First-principles data

| compound | symmetry | functional | 450 nm reflectance [%] | 550 nm reflectance [%] | 633 nm reflectance [%] | 650 nm reflectance [%] |
|---|---|---|---|---|---|---|
| La2Zn5In3 | Ibam | r2SCAN | 55 | 54 | 58 | 58 |
| Sr2Pd2Cu | C2/c | r2SCAN | 45 | 44 | 49 | 50 |
| ScZr | Cmcm | r2SCAN | 58 | 61 | 57 | 57 |
| Zr5AgSn3 | P63/mcm | r2SCAN | 44 | 49 | 52 | 52 |
| tetragonal Mg2PdAu | P4/mmm, No. 123 | r2SCAN | 68 | 74 | 82 | 83 |
| La5Ga2Ge5 | C2/m | r2SCAN | 47 | 51 | 52 | 52 |
| orthorhombic SrMg10Zn2 | Fmmm, No. 69 | r2SCAN | 81 | 82 | 81 | 81 |
| La4Bi2AsS | Imma | r²SCAN+rVV10 | 36 | 33 | 32 | 32 |